A dilute Al solute in Hf<sub>3</sub>Zn<sub>3</sub>N [Fd-3m, cubic] was studied in r2SCAN meta-GGA (remark: it replaces Zn), where its solution enthalpy at the solid solubility limit equals -0.04 eV and its volume change of the host lattice equals 1.6 Å³ per solute atom.
Within r2SCAN meta-GGA, a dilute Al solute in RuIr3O8 [Immm] (remark: it replaces Ru) is found to have a solution enthalpy at the solid solubility limit of 0.31 eV and a volume change of the host lattice of -4.6 Å³ per solute atom.